amorphous Al2O3 with 7.2 OH groups/nm², F atom (in a molecule with no bond to the surface; bonded to S; F-S 1.55 Å; one of 2 alike) of intact adsorbed SF4, surface concentration Γ = 0.90 nm⁻²
functional: r2SCAN ΔSCF on r2SCAN+rVV10 geometries
remark: its lab check passed, but had no case like this; one small patch, and a learned potential made the glass; the surface is metastable, as it has a lower form; partly dissociated, with a bond stretched by over 18%; at best metastable, as a reacted form is lower; less sure, as electrons probably drifted into a level that the hole pulls down
core-level F 1s binding energy (from the vacuum level of the adsorbate-free surface, calibrated to one measured line): 694.63 eV